DFT results

When Ga migration by the interstitial mechanism in AlN (space group P63mc) (wurtzite, charge +3) is calculated with hybrid DFT (HSE06), the migration barrier (within the (0 0 1) plane) is 1.45 eV.